{"compound": "SnAl4", "space_group": "I4/mmm, no. 139", "method": "PBE", "D_calc [g/cm³]": 3.944, "average nearest-neighbor distance [angstrom]": 2.882, "lattice parameter a [angstrom]": 2.978, "length of lattice vector c [angstrom]": 21.52, "average distance from the Sn site to its 12 nearest neighbors [angstrom]": 3.159}
{"compound": "ordered W0.75Mo0.25O3", "space_group": "I4mm, no. 107", "system": "at 6 GPa", "method": "MACE-MPA-0 (machine-learned potential)", "volume per atom [Å^3/atom]": 14.0}